Calculations on Cs2BaI4 [C2/m] with LAK yield an average electron effective mass of 0.64 m_e.

With DFT (r2SCAN), we obtain for AgInSe₃Zn [Cm] an average electron effective mass of 0.08 m_e.

With r2SCAN+D3(BJ), we obtain for Bi₇O₄S₈Sb [I4mm] an average electron effective mass of 0.56 m_e.

With DFT (r2SCAN), we obtain for AsBa [P-62m] an average electron effective mass of 0.28 m_e.

Calculations on BaO₆SnSrTi [F-43m] with DFT-PBEsol (remark: doubtful) yield an average electron effective mass of 2.99 m_e.

With hybrid DFT (HSE06), we obtain for Br₂Cl₄PtTl₂ [I4/mmm] an average electron effective mass of 0.60 m_e.

Calculations on a freestanding sheet of C₂N₂H₅Cl [Cmc2₁] (2 ML) with rVV10 yield an average electron effective mass of 5.15 m_e.

Calculations on CdSSe₄TeZn₅ [P3] with DFT-PBEsol yield an average electron effective mass of 0.10 m_e.

Calculations on BiO₈SbSc₂ [Cmmm] with hybrid DFT (HSE06) yield an average electron effective mass of 0.33 m_e.

Calculations on Ge₄PbSi₁₀Sn [Amm2] with mBJ (remark: doubtful) yield an average electron effective mass of 0.26 m_e.

With DFT (r2SCAN), we obtain for AsO₈VY₂ [I-4] (remark: doubtful) an average electron effective mass of 4.04 m_e.

Calculations on Y3NbO7 [C2221] with OFR2 yield an average electron effective mass of 1.16 m_e.